[MACE-MPA-0 (machine-learned potential)] Nb2Pd3Pt3 (space group Pmmn), 2 + 2 superlattice: volume = 15.9 Å³/atom
[HSE06] Al₂NbVO₈ (space group Pmma), 2 + 2 superlattice: volume = 11.5 Å³/atom
[HSE06] rhombohedral BiAlO₃: volume = 11.1 Å³/atom
[LDA] Zr₂HfGeO₈ (space group I4̄), 1 + 1 superlattice: volume = 10.6 Å³/atom
[EAM (force field)] PdAu (space group R-3m), 4 + 4 superlattice: volume = 16.1 Å³/atom
[r2SCAN] Ba4Pt2CuAu (space group R3m), 2 + 2 superlattice: volume = 39.2 Å³/atom
[PBEsol] Y₄AlGaSn₄ (space group Pmmn), 2 + 2 superlattice: volume = 24.7 Å³/atom
[HSE06] Ca₂ZrPbO₆ (space group C2/m): volume = 13.4 Å³/atom